Simulation summary

An O atom (bonded to 1 In, 1 Ga and 1 Zn; 3.31 Å from the defect) at interstitial H (charge -1; as H on metal; nearest metals Zn at 1.7 Å, In at 2.0 Å, Ga at 3.0 Å, In at 3.3 Å and Zn at 3.4 Å) in amorphous In-Ga-Zn oxide (In:Ga:Zn = 3:2:1) was studied in r2SCAN (remark: such values missed their lab check; a learned potential made the glass; usually not the lowest form at this charge; includes a lasting rearrangement of the glass), where its oxygen-17 quadrupolar coupling C_Q equals 5.22 MHz and its quadrupole asymmetry parameter η equals 0.84.
The reaction BH3(g) → BH2* + H* (dissociative adsorption; BH2 goes to the B atom and H to the Ge atom) at the two atoms of one dimer (bare Ge and bare B) on unpassivated, adsorbate-free Ge(001) surface, 2×1 (2.56 nm² cell) was studied in RPBE//r²SCAN+rVV10 (remark: r2SCAN+rVV10 missed its lab check on barriers; a higher saddle may lie on the way; a lower path may exist; the saddle covers only a later part of the step; the saddle covers only part of the step), where its reverse activation barrier Ea(rev) equals 0.14 eV.
Within HSE06, an In dangling bond (backed by two As and two O) near the Al2O3/In-terminated InAs(001) interface (1.0 Å into the InAs from interface 1, the upper cation-terminated (001) face of InAs against Al2O3, total charge 0, reaction: In• + NH3 → In-NH2 + H) (remark: one path at one site in one model; the released atom ends up bonded, not free; an end point may not be fully relaxed; may include a change elsewhere in the stack; not checked against measurements) is found to have a backward barrier of 1.00 eV.
the reaction MoCp(CO)2(NO)* → MoCp(CO)(NO)* + CO* on Mo(110) precovered with 9.1 CO per nm² (1.75 nm² cell) was studied in rev-vdW-DF2 (remark: this method missed its lab check on clean surfaces' barriers; an adsorbed state may be short-lived; the barrier may be too high, as the path starts above the reactants' lowest state), where its intrinsic activation energy of the surface step, from the adsorbed reactant equals 1.46 eV.